Within r2SCAN+D3(BJ)+SOC, stannite Cu2ZnSnS4 is found to have a theoretical max. energy gap near E_F of 0.316 eV and a theoretical E_gap (HOMO-LUMO) of 0.316 eV. Be substituting for Si (BeSi) in InSiTe3 (space group #162) (1 in 6) was studied in r2SCAN+D3(BJ), where its theoretical max. energy gap near E_F equals 0.648 eV and its theoretical E_gap (HOMO-LUMO) equals 0.000 eV. A neutral Cd-on-Hg antisite in Cd3HgS3Se (space group Amm2) (32-atom cell) was studied in DFT (LDA), where its theoretical max. energy gap near E_F equals 0.295 eV and its theoretical E_gap (HOMO-LUMO) equals 0.295 eV. A neutral Li interstitial in SnGe15 (space group Cm) (48-atom cell) was studied in DFT-HSE06, where its theoretical max. energy gap near E_F equals 0.219 eV and its theoretical E_gap (HOMO-LUMO) equals 0.000 eV. Within DFT (LDA), Na substituting for Mg in chalcopyrite MgSiP2 (space group I-42d) (1 in 16) is found to have a theoretical max. energy gap near E_F of 1.159 eV and a theoretical E_gap (HOMO-LUMO) of 0.000 eV. As measured, undoped MgSiP2 (chalcopyrite, I-42d) has a band gap of 2.03 eV. Within r2SCAN+D3(BJ)-ATM, Br substituting for I (BrI) (site 1 of 2) in CsRb2YI6 (space group #146) (1 in 18) is found to have a theoretical max. energy gap near E_F of 4.031 eV and a theoretical E_gap (HOMO-LUMO) of 4.031 eV. Ge8SSe6Te (space group #1) was studied in DFT-r2SCAN (remark: doubtful: it relaxed to a cell whose proportions differ from the given one's by over 8%), where its theoretical max. energy gap near E_F equals 0.493 eV and its theoretical E_gap (HOMO-LUMO) equals 0.493 eV. A neutral vacancy on the Se sublattice (VSe) (next to 1 Cd, 2 Pb and 3 Sn) in PbCdSn2Se4 (space group #2) (32-atom cell) was studied in DFT-PBEsol, where its theoretical max. energy gap near E_F equals 0.339 eV and its theoretical E_gap (HOMO-LUMO) equals 0.339 eV. Ge substituting for P (GeP) in Tl3PO4 (space group #173) (1 in 4) was studied in r2SCAN+SOC, where its theoretical max. energy gap near E_F equals 2.679 eV and its theoretical E_gap (HOMO-LUMO) equals 0.000 eV. Within r2SCAN+rVV10, MoSCl3 (space group #2) is found to have a theoretical max. energy gap near E_F of 1.359 eV and a theoretical E_gap (HOMO-LUMO) of 1.359 eV. Within DFT-HSE06, a neutral vacancy on the O sublattice (VO) (site 4 of 7) in ThTa2O7 (space group #2) (40-atom cell) (remark: doubtful) is found to have a theoretical max. energy gap near E_F of 3.377 eV, a cell spin magnetic moment of 0.500 μB and a maximum spin magnetic moment on a single atom of 0.067 μB. Within r2SCAN0, In substituting for Sn (InSn) (site 2 of 2) in Hf3Sn2S5Se5 (space group #156) (1 in 6) (remark: doubtful: the run may have ended in a false, metastable or unconverged electronic or spin state) is found to have a theoretical max. energy gap near E_F of 1.205 eV, a cell spin magnetic moment of 0.000 μB and a maximum spin magnetic moment on a single atom of 0.000 μB. Neutral antisite potassium on the rubidium sublattice (next to 4 Bi, 1 Cs, 3 K and 3 Rb) in trigonal Bi2K2Rb3Cs (space group #156) (32-atom cell) was studied in LC-ωPBE, where its theoretical max. energy gap near E_F equals 4.322 eV and its theoretical E_gap (HOMO-LUMO) equals 4.322 eV. A neutral Te-on-Fe antisite in FePTe (space group P21/c) (36-atom cell) was studied in SOGGA11-X (remark: doubtful), where its theoretical max. energy gap near E_F equals 1.253 eV and its theoretical E_gap (HOMO-LUMO) equals 1.253 eV. N substituting for O (site 1 of 4) in BaCaSn2O6 (space group Pmn21) (1 in 24) was studied in RS-DDH (remark: doubtful), where its theoretical max. energy gap near E_F equals 3.182 eV. Within r2SCANh, Se substituting for O (SeO) in delafossite CuAlO2 (space group #166) (1 in 14) is found to have a theoretical max. energy gap near E_F of 2.514 eV and a theoretical E_gap (HOMO-LUMO) of 2.514 eV. Within PBE0@PBE, KS (space group #189) is found to have a theoretical max. energy gap near E_F of 3.401 eV and a theoretical E_gap (HOMO-LUMO) of 3.401 eV. Within DFT-PBEsol, a neutral Cr vacancy in Rb2CrH5 (space group P4/mmm) (32-atom cell) (remark: not the ground state) is found to have a theoretical max. energy gap near E_F of 1.177 eV and a theoretical E_gap (HOMO-LUMO) of 0.000 eV. Within HSE06+D3(BJ), Te substituting for Br (TeBr) in HfCl2Br2 (space group #13) (1 in 12) is found to have a theoretical max. energy gap near E_F of 1.413 eV, a theoretical E_gap (HOMO-LUMO) of 1.384 eV, a cell spin magnetic moment of 1 μB and a maximum spin magnetic moment on a single atom of 0.601 μB. TaRuAu (space group I4mm) was studied in DFT-HSE06, where its theoretical max. energy gap near E_F equals 0.453 eV and its theoretical E_gap (HOMO-LUMO) equals 0.453 eV. Cl substituting for I (ClI) (6-fold site) in AgHgSI (space group #51) (1 in 8) was studied in DFT-HSE06, where its theoretical max. energy gap near E_F equals 2.299 eV and its theoretical E_gap (HOMO-LUMO) equals 2.299 eV. Within DFT-r2SCAN, O substituting for N (ON) (site 7 of 7) in In3GaAl3N7 (space group #8) (1 in 21) is found to have a theoretical max. energy gap near E_F of 1.131 eV and a theoretical E_gap (HOMO-LUMO) of 0.000 eV. α-quartz SiO2 was studied in r2SCANh, where its theoretical max. energy gap near E_F equals 7.395 eV and its theoretical E_gap (HOMO-LUMO) equals 7.395 eV. Experiment gives SiO2 (P3121) a band gap of 9.0 eV (quartz, approximate). Within DFT-HSE06, Ir substituting for Ga (IrGa) in α-Ga2O3 (space group #167) (1 in 16) (remark: doubtful) is found to have a theoretical max. energy gap near E_F of 2.718 eV. In the lab, undoped Ga2O3 (α, corundum, R-3c) shows a band gap of 5.1 eV.